First-principles data

At the PBE0-D3(BJ) on r²SCAN+rVV10 geometries level, the reaction Hf-O + NH3 → Hf-NH2 + H-O of one molecule with one Hf-O bond in HfO2 (amorphous) (for the bond that gave the lowest TS in the search) (remark: barely checked against measurements; a learned potential made the glass; probably about 0.2 eV too low, to judge by coupled cluster on molecules; the search is unsure in glasses with a metal; the attacked bond doesn't fully break; includes the molecule's move from another atom, where it may react more easily) shows an E_a (from the molecule's lowest state next to the bond) of 0.71 eV.
At the r²SCAN + T-matrix level, Ni replacing Si in 4H-SiC (4H, Si(h) site, charge state -1, 3 unpaired electrons) (remark: not checked against measurements; the defect's scattering is probably a little low; a weak resonance can come from the cell's size; leaves out scattering by the defect's spin or reorientation) shows a phonon-scattering resonance frequency f_res of 5.9 THz.
At the HSE06 on r²SCAN geometries level, a Ga atom (bonded to 4 O; 3.42 Å from the defect) at an O vacancy holding one H (charge +1; as H on metal; the missing O was bonded to 2 In and 1 Ga; nearest metals Ga at 1.5 Å, In at 2.2 Å, In at 2.7 Å, Ga at 3.5 Å and Ga at 3.6 Å) in amorphous InGaZnO4 generated with a cooling rate of 270 K/ps (remark: such values missed their lab check; a learned potential made the glass) shows a ⁷¹Ga C_Q of 11.8 MHz.
At the RPBE ΔSCF on r²SCAN+rVV10 geometries level, an F atom (bonded to C; one of 6 alike) of intact adsorbed hexafluoroacetylacetone (enol) on bare TiN(100) surface (areal coverage of 0.86 per square nanometer) (remark: not checked against measurements; at best metastable, as a reacted form is lower) shows a core-level F 1s binding-energy shift (relative to F bonded to C in gaseous Hhfac, 1.34 Å from its heavy neighbour, after adding the adsorbate-free surface's work function) of -3.71 eV.
At the HSE06//r²SCAN+rVV10 level, the removal of one surface atom as H2O(g) on rearranged form of hydroxylated hexagonal La2O3(0001), with OH, after adsorbing 1.7 HCl per nm² (1.20 nm² cell) (remark: not checked against measurements; a rebuilt layer, which a real surface needn't reach; an upper bound) shows an energy of removal at the most favourable site found, using surface ligands where any are needed of 1.34 eV.
At the ωB97M-V/SMD//B3LYP-D4 level, neutral Ge–O bond hydrolysis in Ge(OH)3–OGeH3 (GeO2 cluster model) in water (associative mechanism, in pure water, 3 extra water molecules treated explicitly) (remark: this method missed its lab check) shows a gas-phase electronic energy component of the Gibbs free energy of activation at 25 °C of -5.2 kJ mol⁻¹, a solvation part of ΔG_act (continuum model, T = 25 °C) of 5.2 kJ mol⁻¹, a ZPE correction to the activation free energy at 25 °C of 12.2 kJ mol⁻¹, a thermal enthalpy contribution to ΔG‡ at 25 °C of -5.8 kJ mol⁻¹ and a −TΔS contribution to ΔG‡ at 25 °C of 60.0 kJ mol⁻¹.
According to rev-vdW-DF2, the reaction Ni(iPr-amd)2* → Ni(CH3CH(CH3)NC(CH2)NCH(CH3)CH3)(iPr-amd)* + H* on Si-terminated NiSi2(111) (iPr-amd: N,N'-diisopropylacetamidinate) has a transition-state C–H bond length for the bond being broken of 1.72 Å, an abs(ν_imag) at the TS, rigid slab of 583 cm-1, a net Bader charge of the adsorbate at the transition state of -1.17 e and a zero-point energy correction to the forward activation energy of -0.18 eV.
At the DLPNO-CCSD(T)/CBS//B3LYP-D4 plus ωB97M-V/SMD solvation level, the aqueous cleavage of the In-As bond of In(OH)2(H2O)-AsH2 (a cluster model of InAs) by HBr (3 further explicit waters, etchant at 1 mol/L, its parts already together, a path on which the metal first binds the new group) (remark: this method missed its lab check; the metal has fewer neighbors than in many solids, so may react far more easily than its film; the metal may hold too few waters; ωB97M-V's barriers on metals are below measured ones) shows an activation free energy at 25 °C (largest rise from the reactants or any earlier minimum) of 108.5 kJ mol⁻¹ and a common logarithm of the transition-state theory (TST) rate per bond per second with 1 molar pre-associated etchant at 25 °C of -6.2.
At the transition-state theory on HSE06-D3(BJ)//r²SCAN+rVV10 level, the reaction [C2H5O]* + Mo(CO)6 → [C2H5O]Mo(CO)5* + CO at a full inhibitor layer of ethanol (bound by EtOH + OH* → C2H5O* + H2O; 5.4 per nm²), less one molecule per cell, on amorphous Al2O3 with 7.2 OH/nm² (1.11 nm² periodic slab, gas held at 10 Pa) (remark: not checked against measurements; one patch of a glass that a learned potential made; the slab has a lower form; with estimated vibrations) shows a log10 of net reaction events per site per second at 150 °C, disregarding competing reactions of -14.8, a log10 of net reaction events per site per second at 250 °C, disregarding competing reactions of -12.0 and a log10 of net reaction events per site per second at 350 °C, disregarding competing reactions of -10.1.
At the HSE06 (relaxed in HSE06) level, an interstitially incorporated O2 molecule in amorphous gallium-zinc oxide (Ga:Zn molar ratio of 1:2) (at a void-edge site hosting molecular O2 (S = 1) at q = 0, neither O coordinated to a metal, E_F = E_C, O2 gas reference) (remark: a learned potential made the glass; not checked against measurements, and a related check on crystals missed; without dispersion; one site in one model) shows a formation energy of the defect in the 0 charge state of 0.19 eV and a formation energy of the defect in the -1 charge state of -0.44 eV.
At the harmonic transition-state theory on r²SCAN+rVV10//rev-vdW-DF2 level, *Rh(C2H5)Cl2 + *H → *RhCl2 + *C2H6 on Rh(111) (remark: the same calculation in rev-vdW-DF2 missed its lab check on barriers; the slab's lower magnetic state isn't used) shows a base-10 logarithm of the per-site forward rate constant in s⁻¹ at 200 °C and unit coverages of 3.9, a base-10 logarithm of the per-site forward rate constant in s⁻¹ at 300 °C and unit coverages of 5.6, a base-10 logarithm of the per-site forward rate constant in s⁻¹ at 400 °C and unit coverages of 6.8 and a 300 °C reverse rate constant per site at unit coverages, log10(k/s⁻¹) of 5.5.
At the r²SCAN level, wurtzite AlN with 25% Zn and 8.33% W on the cation sublattice (fully relaxed, single Al32Zn12W4N48 SQS) (remark: the gap is narrow, which makes responses unsure) shows an ε_⊥^S (static, E ⊥ c) of 10.52 and a clamped static relative permittivity along the c axis of 11.91.